We ran r2SCAN+rVV10 on a Ga atom (in C2H6Ga; bonded to 2 C, and to 2 N of the surface) of the adsorbed product of the step N-H* + GaMe3 → N-GaMe2* + CH4 on NH-terminated TiN(111) (1 ML of NH on the sites of the next N layer) (θ = 1.08 nm⁻²) (remark: an idealized termination; the product may have lower forms) and found that its Ga-C bond distance is 2.00 angstrom, its d_min(Ga_ads–N_surf) is 1.95 angstrom, its largest Ga(adsorbate)–N(surface) bond distance is 2.19 angstrom and its z − z(top heavy atom of the adsorbate-free surface) is 1.6 angstrom.